## KTaO$_3$ (defect pyrochlore), stress-free, space group Fd-3m
r2SCAN+rVV10 results
remark: not checked against measurements; the defect-pyrochlore cell's phonons weren't tested
mean K–X distance (X = bonded atom): 2.707 Å
effective CN of K atoms: 6
mean Ta–X distance (X = bonded atom): 1.984 Å
effective CN of Ta atoms: 6